Computed values

Formula & Space group & System & Functional & Remark & Result \\
\hline
PbZnO2 & Pmma & - & r2SCAN+rVV10 & doubtful: it includes the strain energy of another functional's geometry & formation energy -1.20 eV/atom \\
orthorhombic MgSiN2 & - & in the MnSiN2 lattice & DFT (PBEsol) & - & ⟨d_NN⟩ 1.814 Å; average Mg-site bond length (4 nearest neighbors) 2.067 Å \\
tetragonal ZrHfSr2O6 & No. 127 & (001)-plane biaxial strain: -2.4% & AM05 & - & calculated bandgap 3.75 eV \\
AuCl & - & 2D form, isotropic in-plane strain of +1% & DFT (PBE) & - & ionization potential (IP) 5.82 eV \\
cubic Si3As4 & No. 215 & in the Ge3As4 lattice & PET-OMat-S (machine-learned potential) & - & Voigt–Reuss–Hill shear modulus 39.84 GPa; Hill Young's modulus E_H 88.57 GPa; C11 78.55 GPa; C12 17.74 GPa; C44 47.74 GPa; Poisson's ratio ν_H in the Hill approximation 0.112 \\
rhombohedral CSi3 & No. 160 & - & DFT (PBE) & - & D_calc 2.683 g/cm³; ⟨d_NN⟩ 2.035 Å; lattice constant a 3.411 Å; c lattice constant 17.74 Å; average C-site bond length (4 nearest neighbors) 2.015 Å \\
zinc-blende HfC & - & +2.4% axial strain in the [111] direction & PW91 & - & strain-induced change in total energy 4.758 meV atom⁻¹; axial stress under uniaxial loading (tensile positive) 4.166 GPa \\
monoclinic Ru4YLaSb4 & No. 12 & +0.75% axial strain in the [001] direction & DFT (PBE) & - & cell volume per atom 21.8 Å³ per atom \\
CaCrCl5 & C2/c & - & PET-OMat-S (machine-learned potential) & without LO-TO splitting & highest optical phonon frequency at Γ 325 1/cm \\
cubic InAg2Mg & No. 225 & uniaxial [111] strain of -4.5%, laterally clamped & DFT (PBEsol) & doubtful: the k-mesh, or the interpolation on it, may be too coarse & density of states within about 0.2 eV of the Fermi energy 0.201 states/eV per atom; avg. Fermi velocity v_F 13.93 10⁵ m/s \\
Mg2H2O3 & - & 2D form, isotropic in-plane strain of +1.5% & PET-OMat-S+D3(BJ) (machine-learned potential) & without LO-TO splitting & highest optical phonon frequency at Γ 3839 1/cm \\
AlGa5P6 & Cm & +2% biaxial strain in the (100) plane & HSE06@PBE & - & calculated bandgap 1.97 eV \\
tetragonal Al2Ni4MoNb & No. 123 & [001]–[100] shear strain: +4.5% & AM05 & - & density of states within about 0.2 eV of the Fermi energy 0.637 states/eV per atom; strain-induced change in total energy 9.135 meV atom⁻¹; shear stress 5.037 GPa \\
half-Heusler NiTmSb & - & - & PET-OMat-S (machine-learned potential) & - & formation energy -0.89 eV/atom \\
rhombohedral In3Y2N5 & No. 166 & - & DFT (PBE) & - & reciprocal of the direction-averaged inverse hole effective mass 0.729 m0 \\
rhombohedral Al4P3As & No. 160 & -2% axial strain in the [1-100] direction & GFN1-xTB (tight binding) & - & cell volume per atom 21.3 Å³ per atom \\